Computed values

Compound & Case & Theory & Remark & Thermochemical onset at 0 K [eV] \\
\hline
reaction C$_2$F$_5$Br(g) + e⁻ → CF$_2$Br(g) + CF$_3$⁻(g) & parent molecule: bromopentafluoroethane & PBE0-D3(BJ)//ωB97X-D3(BJ) & not checked against measurements & 2.18 \\